W3MoO12 in P4/mmm by LAK (remark: doubtful) → me* 0.26 m_0
silicon dioxide (SiO2) in I4_1/amd, +3% (100) biaxial strain by DFT-PBEsol → frequency of the lowest Γ-point optical mode (negative values denote imaginary frequencies) 306.9 cm-1, relative permittivity εr (electronic contribution, averaged over directions) 3.307 [experiment: unstrained SiO2 (amorphous): electronic permittivity = 2.15 (high-frequency dielectric constant)]
YScTa2O8 in P2 by DFT (LDA) (remark: doubtful) → me* 2.60 m_0
wurtzite indium(III) phosphide in P6_3mc by DFT-PBE → elastic stiffness coefficient c33 120.2 GPa, elastic stiffness coefficient c44 25.94 GPa, ν (Hill average) 0.278, hardness (Vickers, empirical estimate) 4.693 GPa, longitudinal sound velocity vl (polycrystalline) 4.697 km s⁻¹, S-wave velocity of the polycrystalline material 2.605 km s⁻¹ [experiment: InP (F-43m): microindentation hardness = 540 kgf/mm², longitudinal speed of sound = 5.13 km/s; InP (zincblende, F-43m): Poisson's ratio = 0.369 (single crystal, 300 K, stress and transverse strain within {111} plane, from measured elastic constants, ultrasonic wave velocities), transverse speed of sound = 3.1 km/s (300 K)]